DFT results

formula & space group & theory & theoretical smallest direct gap [eV] \\
\hline
hexagonal cesium lanthanum sulfide (CsLaS₂) & P6₃/mmc & HISS & 4.010 \\
triclinic Sn₂BeMgP₂As₂ & P1 & DFT-HSE06 & 1.570 \\